formula & case & theory & height of S above the clean surface's top atoms [Å] & distance from S to the nearest Si [Å] & Bader charge of S [e] \\
\hline
atomic S on the Mo/Si-terminated tetragonal MoSi2(110) surface & 1.9 S atoms/nm², most stable site & rev-vdW-DF2 & 1.66 & 2.24 & -1.10 \\